Computed values

DFT (PBE) gives Ge(TeO3)2 (P21/c, monoclinic) a calculated min. direct gap of 3.88 eV.

hybrid DFT (HSE06) predicts that Tl2Ca3(CN2)4 (P-3m1) has a calculated min. direct gap of 3.04 eV.

r²SCAN+U gives perovskite CeScO3 a calculated min. direct gap of 1.90 eV. Measurements on it find a band gap of 2.91 eV.

DFT (r2SCAN) gives BaB6O10 (P21, monoclinic) a calculated min. direct gap of 7.64 eV.